Computed values

Task: estimate the DD-r2SCANH result for C14H8N2 in P21, no. 4 (remark: doubtful: this method may have relaxed the cell to another structure than the given one).
Answer: calculated band gap Eg 4.58 eV